According to r2SCAN, intermetallic SrCaRh2Sn2 in Imma has an atomic volume of 24.6 A^3/atom.

At the MS2 level, Rb in Im-3m shows a mean density of states in a window of roughly ±0.2 eV centred on E_F of 0.883 states/eV per atom and an avg. Fermi velocity v_F of 7.665 10⁵ m/s.